First-principles data

formula, symmetry, case, functional, remark, result
amorphous gallium-zinc oxide (1:2 Ga:Zn), -, "O atom (bonded to 1 Ga and 2 Zn; 3.61 Å from the defect) at an O vacancy holding two H (charge +2; as one H on metal and a hydroxyl; the missing O was bonded to 4 Zn; nearest metals Zn at 1.8 Å, Zn at 1.9 Å, Zn at 2.1 Å, Zn at 2.4 Å and Zn at 3.4 Å)", HSE06 on r²SCAN geometries, such values missed their lab check; a learned potential made the glass, ¹⁷O NMR quadrupolar coupling parameter C_Q 4.82 MHz
β-phase Si₃N₄(0001) with surface densities of 6.0 nm⁻² for fluorine and 6.0 nm⁻² for NH, -, "etch step (*N)SiF3 + Cl(g) → *N• + SiClF3(g) (Cl• breaking the last Si-N back bond, from the Si side; once the site has reacted with 2 HF), lateral cell area of 1.50 nm²", r²SCAN+rVV10, without the halogen atom's spin-orbit coupling, ZPE(TS) − ZPE(separated reactants) -0.02 eV; zero-point correction to the adsorption energy before reaction 0.02 eV; zero-point contribution to the reaction energy with reactants and products both at infinite separation -0.03 eV
gas-phase dissociative ionization e⁻ + TaF4(SMe) → TaF3(SMe) + F⁺ + 2 e⁻, -, -, CCSD(T)//ωB97X-D3(BJ), not checked against measurements, thermochemical reaction threshold ΔE(0 K) 23.31 eV
"AlH(CH₃)₂ adsorbed on (111)-oriented, Al/Sc-terminated Al₃Sc after prior adsorption of 4.3 N(CH₃)₂ per nm²", -, simulation cell of 1.16 nm² in the surface plane, RPBE//rev-vdW-DF2, the same calculation in rev-vdW-DF2 missed its lab check on clean surfaces, chemisorption or physisorption energy (negative if bound) -0.41 eV
"(0001) surface of α-Al₂O₃, hydroxylated with 15.3 bridging OH per nm²", -, "reaction O-H* + SiHMe(OEt)2 → O-SiHMe(OEt)* + EtOH (first ligand exchange), periodic cell with a 1.37 nm² cross section", transition-state theory on r²SCAN+rVV10, this method missed its lab check on barriers; a higher saddle may lie on the way, log10 of the rate constant (s⁻¹) for reaction from the adsorbed state at 100 °C -0.4; log10 of the rate constant (s⁻¹) for reaction from the adsorbed state at 200 °C 2.2; log10 of the rate constant (s⁻¹) for reaction from the adsorbed state at 300 °C 3.9; log10 of the rate constant (s⁻¹) for reaction from the adsorbed state at 400 °C 5.1
Nb_Hf in the TiN(001)/a-HfO₂/TiN(001) stack with 5.2 excess O per nm², -, "2.6 Å from the outermost atomic plane of the electrode at interface 1, coordinated by 1 N and 7 O, 8.6×10¹³ cm⁻²", r2SCAN, one site in one model, "defect-induced gain in Bader electrons of the electrode 0.34; nearest-neighbor distance of the Nb atom, to O 1.870 angstrom; Bader effective charge of the Nb atom (negative = electrons gained) 2.82 e"
clean Pt(111) surface, -, "O atom (in O2; bonded to O, and to 2 Pt of the surface) of reacted O3 (split into O2 (on Pt) and O (on Pt)), coverage 0.94 × 10¹⁴ cm⁻²", PBEsol ΔSCF on r²SCAN+rVV10 geometries, not checked against measurements; other products may be lower, "core-level O 1s binding-energy shift (relative to O bonded to 2 O in gaseous O3, after adding the adsorbate-free surface's work function) -9.76 eV"
HfN, Fm3̄m, "free-standing (111) slab, 1.69 nm thick,, 13 atomic layers, Hf-terminated on both sides, T = 300 K, transport along [101̄], projected onto atomic spheres", r2SCAN, "magnetic here, unlike the bulk, perhaps spuriously; functionals differ widely on its moments", "layer-resolved ballistic conductance fraction (layer 1 from the top, Hf plane) 15.9 %; layer-resolved ballistic conductance fraction (layer 2 from the top, N plane) 1.8 %; layer-resolved ballistic conductance fraction (layer 3 from the top, Hf plane) 5.4 %; layer-resolved ballistic conductance fraction (layer 4 from the top, N plane) 2.3 %; layer-resolved ballistic conductance fraction (layer 5 from the top, Hf plane) 15.1 %; layer-resolved ballistic conductance fraction (layer 6 from the top, N plane) 3.1 %"
"(001)-oriented silicon (2×1 surface, bare apart from the active site)", -, "band of the bend of SiH bonded to two Si and Sn (the higher in wavenumber of 2 such; one mode per cell) at the reacting site before the step H* + H* → H2(g) (at the two atoms of one dimer (Si-H and Sn-H)), lateral cell size 2.4 nm²", rev-vdW-DF2, not checked against measurements, IR intensity per cell with the field normal to the surface 0.0 km/mol
gas-phase dissociative electron attachment e⁻ + CoCp(NMe3) → Co(NMe3)⁻ (as loosely held pieces) + Cp, -, -, PBE0-D3(BJ)//ωB97X-D3(BJ), not checked against measurements, thermochemical reaction threshold ΔE(0 K) 3.16 eV
reaction Ru(C2H5)Cp(CO)2* → Ru(CH3CH)Cp(CO)2* + H* on Ru(0001) precovered with 10.1 O per nm², -, simulation cell of 1.59 nm² in the surface plane, harmonic transition-state theory on rev-vdW-DF2, "this method missed its lab check on clean surfaces' barriers; the barrier may be too high, as the path starts above the reactants' lowest state; may be too fast, as any rise to the separated fragments isn't counted", log10 k_f(200 °C) in s⁻¹ 0.5; log10 k_f(300 °C) in s⁻¹ 2.6; log10 k_f(400 °C) in s⁻¹ 4.1
HfF₄(100) + 1 HfF₄ unit, -, "reaction Hf(HCOO)2* + 2 F* → HfF2(HCOO)2(g) at the added Hf atom (originally bonded to 6 F), lateral cell area of 1.52 nm²", RPBE//r²SCAN+rVV10, not checked against measurements, energy change on desorption of the etch product 0.23 eV
elementary step H₂O* + Cl* ⟶ HCl* + OH* on Cl-precovered Mo(110) at 8.9 Cl per nm², -, simulation cell of 1.12 nm² in the surface plane, RPBE//rev-vdW-DF2, "the layer rearranges into a higher form than its reference, and a lower one may exist; it binds differently on the clean surface; the clean surface's value is doubtful", "change in transition-state energy from the clean surface, with both energies relative to the gas 1.79 eV"
"calcium- and zirconium-codoped wurtzite GaN, with 8.33% and 8.33% of cation sites occupied, respectively", -, "(0001) film, +2% biaxial strain, Ga₄₀Ca₄Zr₄N₄₈ SQS cell, homogeneous polarization switching via the h-BN-like structure", r²SCAN+rVV10, -, mean anion displacement relative to the cations 1.145 angstrom; Z* of an anion averaged over its travel -3.08 e
Mo2C, Pbcn, "Ti migration by the vacancy mechanism, on Mo's site, paired with a vacancy of Mo, axes a < c < b", r2SCAN, not checked against measurements; activation energies built on it missed their lab check, "migration barrier E_m (∥ [100]) 2.66 eV; upper bound on the migration barrier within the (010) plane 2.67 eV; upper bound on the barrier to 3D long-range migration, E_m 2.74 eV; highest transition-state energy among the impurity hops, referenced to the ground-state impurity–vacancy complex 2.66 eV"
amorphous In-Ga oxide (In:Ga = 1:1), -, "O atom (bonded to 1 In and 2 Ga; 3.07 Å from the defect) at an O vacancy with one H 2.6 Å away (charge -1; as H on metal; the missing O was bonded to 2 In and 1 Ga; the metals nearest to the vacant site are Ga at 1.6 Å, In at 1.9 Å, In at 2.0 Å, Ga at 3.6 Å and In at 3.7 Å)", LAK on r²SCAN geometries, "such values missed their lab check; a learned potential made the glass; metals trap two of the electrons, and in HSE06 such forms are almost never as stable as charge +1", ¹⁷O NMR quadrupolar coupling parameter C_Q 5.40 MHz
"HBr-modified monoclinic HfO₂(1̄11) (6.9 HBr/nm², starting from the bare surface)", -, "recoil ejection of HBr from the surface, non-covalently held HBr with Br on top, kicked as one body along the outward normal with 0.3131 eV, 1.31 nm² cell, 0 K, one trajectory", r²SCAN molecular dynamics, -, HBr displacement along the outward normal at t = 61.3 fs 0.510 angstrom; HBr displacement along the outward normal at t = 131.8 fs 1.00 angstrom; HBr displacement along the outward normal at t = 220.3 fs 1.50 angstrom
reaction AlH2(Cp)* → AlH(Cp)* + H* on Al-terminated Ni2Al3(10-11), -, -, rev-vdW-DF2, "this method puts whole depositions too far uphill; an adsorbate's ring lies on the surface, and has nearly left its metal", ΔE_rxn (species adsorbed separately) -0.02 eV
anatase TiO₂(001) ALD starting surface with 4.7 terminal hydroxyls (OH) per nm², -, "reaction O-H* + Ti(NEtMe)4 → O-Ti(NEtMe)3* + HNEtMe (first ligand exchange), 1.28 nm² slab cell", RPBE//r²SCAN+rVV10, r2SCAN+rVV10 missed its lab check on barriers; no saddle was found, "overall activation energy, largest rise from any state to a later one, with desorption included 0.63 eV"
Cl substituting for Al at the Σ5 (210)[001] symmetric tilt grain boundary in CsCl-type RuAl, -, 2.51 solute atoms per nm², LAK + Landauer transport, the same calculation in r2SCAN missed its lab check on pure metals' clean boundaries; may not be converged, added area-specific resistance vs. the undoped boundary 0.090 fΩ m²; RA product 2.04 fΩ m²; mean electron reflectance 73.1 %; Landauer–Büttiker conductance per unit area 0.3578 ×10¹⁵ S/m²
N-vacancy–2F complex near the interface of a SiO₂ overlayer on GaN(11̄00), -, at a depth of 0.5 Å in the GaN from interface 1, HSE06, one site in one model; includes a wider rearrangement of the stack; the carrier is trapped on other atoms nearby; not checked against measurements, "−ΔE for the capture of 2 free F atoms, with q = 0 before and after capture 9.26 eV"
wurtzite GaN, P63mc, "Ca on Ga's site next to In on Ga's site, charge +1, spin 1, about Cs symmetry, nucleus: Ga with 4 N at 1.93 to 1.96 Å, 1.96 Å from the atom with the most spin, mean of 2 alike", DD-PBE0 on HSE06 geometries, -, ⁶⁹Ga nuclear quadrupole coupling eQV_zz/h 20.8 MHz; atomic spin population (Voronoi partitioning) -0.007 electrons
BP (F-43m) with Se on 3.12% of the P sites (1.3×10²¹ cm⁻³), -, "periodic array of neutral dopants, at the undoped r2SCAN lattice, no spin-orbit coupling", r2SCAN, the same calculation in HSE06 missed its lab check, computed Δ(E_C − E_V) of the pristine host with the same density n of jellium-compensated electrons -0.010 eV; electron optical mass in the jellium-doped pure host at equal carrier density 0.413 m_e; unscreened plasma energy E_p of the undoped host with an equal conduction-electron density on a uniform positive background 2.11 eV
amorphous Ga2O3, -, "one Ar atom, at one cell's lowest site, centred 1.49 Å from the nearest atom of the undisturbed glass, closest contact Ar to O 2.67 Å", PBE0-D3(BJ) on r²SCAN+rVV10 geometries, not checked against measurements; a learned potential made the glass; bonds of the glass change, "solution energy (relative to the free gas, negative if bound) 1.64 eV"
amorphous indium-gallium oxide (1:5 In:Ga), -, "O atom (neighbours Ga at 1.87 Å (which has 4 O), Ga at 1.90 Å (4 O), Ga at 2.03 Å (3 O); 2.57 Å from the defect) at an O vacancy holding one H (charge -1; as H on metal; the missing O was bonded to 1 In and 2 Ga; nearest metals In at 1.9 Å, Ga at 2.0 Å, Ga at 2.8 Å, Ga at 3.5 Å and Ga at 3.6 Å)", LAK on r²SCAN geometries, "such values missed their lab check; a learned potential made the glass; it may ionize in a larger cell; metals trap two of the electrons, and in HSE06 such forms are almost never as stable as charge +1", ¹⁷O NMR quadrupolar coupling parameter C_Q 4.65 MHz; asymmetry parameter η of the electric field gradient tensor 0.46
"RuCl₄* → RuCl₃* + Cl* on a RuSi(110) slab (CsCl type, Ru/Si-terminated) with a preadsorbed Si coverage of 14.4 nm⁻²", -, simulation cell of 0.97 nm² in the surface plane, harmonic transition-state theory on rev-vdW-DF2, "this method missed its lab check on clean surfaces' barriers; the surface itself rearranges; the layer rearranges into a higher form than its reference, and a lower one may exist; an adsorbed state may be short-lived; no saddle was found on the path; further bonds break past the saddle", log10 of the reverse reaction rate per site in s⁻¹ at unit coverages and 300 °C -27.1
clean Cu(100) surface, -, "surface Cu atom (bonded to 8 Cu, and to Si of the adsorbate; level with the adsorbate-free surface's top heavy atom) beside reacted SiH2Cl2 (split into ClH2Si (on Cu) and Cl (on Cu)), coverage 0.99 × 10¹⁴ cm⁻²", r²SCAN+rVV10, other products may be lower, min. Cu-Cu bond distance 2.47 angstrom; maximum Cu–Cu bond length 2.63 angstrom; bond length between surface Cu and adsorbate Si 2.25 angstrom
monoclinic ZrO₂, -, "Oᵢ–Cl_{O}, charge -2, spin 1/2, on the O site with 3 Zr at a mean 2.09 Å, about C1 symmetry, nucleus: Zr with 7 O at 2.05 to 2.28 Å, 5.63 Å from the atom with the most spin", r²SCAN on HSE06 geometries, "hardly checked against measurements for such a metal; much of the isotropic part may be the PAW potential's error; the isotropic part is numerically unsure by about 3 MHz; the orbital term is left out, and may be large; the isotropic part lacks core polarization; in a test radical the isotropic part was over 25% off the all-electron value", isotropic hyperfine parameter a for zirconium-91 -4.91 MHz
W_Ti-doped TiO₂ anatase (I41/amd) at 6.25% Ti-site occupancy (1.8×10^21 cm^-3), -, "periodic neutral impurities, r2SCAN lattice of the undoped host, spin-orbit coupling neglected", TASK on r²SCAN geometries, not checked against measurements, "ΔE_VBM (doped minus undoped, host cores aligned) -0.169 eV; fraction of spectral weight preserved at the valence band edge 98 %; W share of the VB edge 0.2 %; minority-spin VBM minus majority-spin VBM -0.005 eV; ΔE_C on doping (host-core aligned) -0.145 eV; CBM spectral weight 51 %"
4H-SiC, P63mc, "Ga on Si's site next to a vacancy of C, 4H polytype, charge 0, spin 1/2, on the hexagonal site of Si and the quasi-cubic site of C, about Cs symmetry, nucleus: Si with 4 C at 1.88 to 1.89 Å, 3.03 Å from the atom with the most spin, mean of 2 alike", DD-PBE0 on HSE06 geometries, -, atomic spin population (Voronoi partitioning) 0.018 electrons
reaction Ta(NH2)Cp(CO)2* → Ta(NH2)Cp(CO)* + CO* on N-terminated ε-TaN(10-11), -, -, harmonic transition-state theory on optB88-vdW//rev-vdW-DF2, the same calculation in rev-vdW-DF2 missed its lab check on barriers, log10 k_f(200 °C) in s⁻¹ 9.6; log10 k_f(300 °C) in s⁻¹ 10.2; log10 k_f(400 °C) in s⁻¹ 10.6; log10 of the reverse reaction rate per site in s⁻¹ at unit coverages and 300 °C 6.0
"Pb-doped 4H-SiC (P6₃mc, 1.56% of Si sites substituted, 7.6×10²⁰ cm⁻³)", -, "ordered array of neutral impurities on hexagonal (h) sites, 4 nearest-neighbor C, pure host's r2SCAN lattice, local symmetry 3m, spin-orbit coupling neglected", HSE06 on r²SCAN geometries, "not checked against measurements; another form is close in energy, and other methods may prefer it", ΔE on doping of the lowest split VBM level -0.372 eV; SW of the lowest VBM sublevel 8 %; energy shift upon doping of the second-lowest component of the split valence band maximum 0.028 eV; Bloch spectral weight of the second level of the split VBM in order of increasing energy 90 %